* adsorbed SiI3N(CH3)2 on Si-terminated Mo5Si3(110): rev-vdW-DF2 shortest I–Mo bond length between adsorbate and surface 2.81 Å, intra-adsorbate C–N bond length 1.46 Å, intra-adsorbate N–Si bond length 1.70 Å, largest Si-I bond length inside the adsorbate 2.72 Å
* O_Te substitution with a neighbouring V_Te on the far side of free-standing 1L 2H-MoTe2: rev-vdW-DF2 (remark: such values missed their lab check) (0/−1) charge transition level above the VBM 1.12 eV, (0/−1) charge transition level below the CBM -0.02 eV, absolute (0/-1) transition level (vacuum level = 0) -3.96 eV
* amorphous In-Ga-Zn oxide (In:Ga:Zn = 2:3:1), O atom (bonded to 1 In, 1 Ga and 1 Zn; 3.77 Å from the defect) at an O vacancy (charge 0; the missing O was bonded to 2 In and 1 Ga; nearest metals In at 2.2 Å, In at 2.3 Å, Ga at 2.9 Å, In at 3.0 Å and Zn at 3.4 Å): DFT (r2SCAN) (remark: not checked against measurements; a learned potential made the glass; it may ionize in a larger cell; with the core hole its sign may differ) O 1s XPS binding energy shift (initial-state approximation) referenced to the mean of all O sites in the defect-free film 0.54 eV, change in the atom's initial-state O 1s binding energy on introducing the defect -0.04 eV
* gaseous SiH(NSi2H6), name: (disilylamido)hydridosilicon: binary-encounter-Bethe (BEB) theory on Hartree-Fock orbitals with an ωB97M-V threshold (remark: not checked against measurements) total electron-impact ionization cross section at 10 eV 0.339 Å², total electron-impact ionization cross section at 12 eV 0.938 Å², total electron-impact ionization cross section at 15 eV 2.51 Å², total electron-impact ionization cross section at 20 eV 5.86 Å², total electron-impact ionization cross section at 30 eV 10.4 Å², total electron-impact ionization cross section at 50 eV 13.4 Å²
* a-InGaZnO4 cooled at a rate of 3 × 10¹² K/s, O atom (bonded to 3 Ga; 3.16 Å from the defect) at an O vacancy holding two H (charge +2; as one H on metal and a hydroxyl; the missing O was bonded to 2 In and 1 Zn; nearest metals In at 2.1 Å, Zn at 2.1 Å, In at 2.2 Å, Ga at 2.9 Å and Zn at 3.4 Å): DFT (r2SCAN) (remark: not checked against measurements; a learned potential made the glass; without the cell's charged background, about 0.2 eV higher per unit of positive charge; with the core hole its sign may differ) O 1s XPS binding energy shift (initial-state approximation) referenced to the mean of all O sites in the defect-free film 1.17 eV, change in the atom's initial-state O 1s binding energy on introducing the defect 0.17 eV
* gaseous Ti(NEtMe)3, name: tris(ethylmethylamido)titanium: binary-encounter-Bethe (BEB) theory on Hartree-Fock orbitals with an ωB97M-V threshold (remark: not checked against measurements; Hartree-Fock's electronic state may differ from DFT's) total electron-impact ionization cross section at 50 eV 32.5 Å², total electron-impact ionization cross section at 70 eV 34.7 Å², total electron-impact ionization cross section at 100 eV 33.9 Å², total electron-impact ionization cross section at 200 eV 27.1 Å², total electron-impact ionization cross section at 500 eV 16.0 Å², total electron-impact ionization cross section at 1000 eV 9.72 Å²
* reaction Ti(N(CH3)2)2Cl2* + Al(N(CH3)2)2* → Al(N(CH3)2)2Cl* + Ti(N(CH3)2)2Cl* on Al-terminated Al3Ti(110): harmonic transition-state theory on rev-vdW-DF2 (remark: this method missed its lab check on barriers) log10 of the forward rate constant in site⁻¹ s⁻¹ at 200 °C and unit coverages 3.2, log10 of the forward rate constant in site⁻¹ s⁻¹ at 300 °C and unit coverages 4.9, log10 of the forward rate constant in site⁻¹ s⁻¹ at 400 °C and unit coverages 6.1, log10 kb (s⁻¹ per site, unit coverages) at 300 °C 2.5
* amorphous 2:1:1 indium-gallium-zinc oxide, O atom (bonded to 1 In, 1 Ga and 1 Zn; 3.07 Å from the defect) at an O vacancy (charge +2; the missing O was bonded to 2 In, 1 Ga and 1 Zn; nearest metals In at 2.1 Å, Zn at 2.4 Å, Ga at 2.4 Å, In at 2.7 Å and In at 3.5 Å): DFT (r2SCAN) (remark: not checked against measurements; a learned potential made the glass; the structure isn't a minimum in HSE06; without the cell's charged background, about 0.2 eV higher per unit of positive charge; with the core hole its sign may differ) O 1s XPS binding energy shift (initial-state approximation) referenced to the mean of all O sites in the defect-free film -0.23 eV, change in the atom's initial-state O 1s binding energy on introducing the defect 0.30 eV
* gaseous Ru(allyl)Br⁻, doublet, anion of: (allyl)bromoruthenium: ωB97X-D3(BJ) shortest centre–ligand Ru–C bond distance 2.040 Å, center-to-ligand d_max(Ru–C) 2.083 Å, ruthenium–bromine distance 2.503 Å, Br-Ru-allyl angle 177 degrees
* P63mc phase of GaN incorporating 1.2×10²¹ Si atoms per cm³ in place of 2.78% of its Ga atoms, periodically repeated neutral dopants, lattice constants fixed at the undoped r2SCAN values, no SOC: DFT (r2SCAN) (remark: not checked against measurements) εF − εc 1.323 eV
* β-Si3N4(0001) with 6.0 OH and 6.0 NH per nm², after replacing 2.0 OH per nm² by F, in-plane supercell area: 1.50 nm2: r2SCAN+rVV10 (remark: the starting surface has a lower form) avg. Bader partial charge prior to modification, surface Si binding 1 added F 3.25 e, ⟨q_Bader⟩ after modification, surface Si coordinated by 1 added F 3.26 e, pre-modification average Si–N back-bond distance (bonds that remain unbroken) at surface Si sites that bind 1 added F 1.724 Å, average backbond length to N after the modification for surface Si bound to 1 of the added F (intact backbonds only) 1.714 Å
* amorphous In-Ga-Zn oxide (In:Ga:Zn = 2:2:1), O atom (bonded to 1 In, 2 Ga and 1 Zn at 1.86 to 2.18 Å), defect-free, quenched sample 1: HSE06 on r2SCAN geometries (remark: such values missed their lab check; a learned potential made the glass) nuclear quadrupole coupling constant C_Q of ¹⁷O -3.41 MHz